Computed values

formula, system, functional, relative energy of the zincblende structure in the random-phase approximation [meV/atom], absolute value of the energy difference with respect to the sphalerite-type structure in the random-phase approximation [meV/atom]
B1 LiBr, type: zinc blende, the RPA on a second structure type (on r2SCAN's orbitals), 3, 3